First-principles data

fully strained Al0.25Ga0.75As on (001) GaAs, Al atom (bonded to 1 Ga at 2.41 Å and 3 As at 2.46 Å; bonded to the added Ga; 3.5 Å into the Al0.25Ga0.75As from the interface) at Ga on As's site (charge -1; spin moment 1 μB; 4.9 Å into the Al0.25Ga0.75As from the interface) in a stack; PBEsol ΔSCF on HSE06 geometries (remark: atoms' shifts narrowly missed their lab check; one small model of the interface; the alloy is an ordered stand-in; not converged with the cell's size; the frozen core made Al's shifts 12% off in test molecules); initial-state contribution to the Al 2p core-level shift relative to the mean line position inside defect-free Al0.25Ga0.75As: -0.86 eV; ΔE_B(Al 2p), final-state component, referred to the average line inside the Al0.25Ga0.75As in the defect-free structure: -0.06 eV